At the HSE06+D3(BJ) level, V_O near the a-Al$_{2}$O$_{3}$/1L-MoS$_{2}$ interface (distance to interface 1 = 4.4 Å, in a-Al$_{2}$O$_{3}$, Al coordination number 3) (remark: one site in one model; shallow levels aren't counted; includes a wider rearrangement of the stack; a lower structure may be missing) shows a stable charge state across the band gap of monolayer MoS$_{2}$ of 2 e.

According to HSE06+D3(BJ), an Cl-substituted O dangling bond (one Si back bond) near the amorphous SiO$_{2}$/monolayer MoS$_{2}$ interface (1.5 Å deep in a-SiO$_{2}$, measured from interface 1) (remark: one site in one model; shallow levels aren't counted) has a stable charge state across the band gap of monolayer MoS$_{2}$ of 0.00 e.